Ag2Ni3Sn2 (space group C2/m), (001) surface, 5.0 Å film by DFT (PBE) -> D(E) averaged from about 0.2 eV below to about 0.2 eV above E$_{F}$ 0.872 states/eV per atom